formula	space group	case	theory	result
Au3 Mn1 Pd12	P4/mmm, no. 123	neutral vacant Au site (VAu) (site 2 of 2), 32-atom cell	DFT (r2SCAN)	average outward displacement of the defect's nearest neighbors -0.051 Å; largest host-atom relaxation distance 0.083 Å
Al1 Au2 Ti2 Tl1	P-4m2, no. 115	-	PET-OMat-S+D3(BJ) (machine-learned potential)	Debye temperature from elastic wave velocities 267.0 K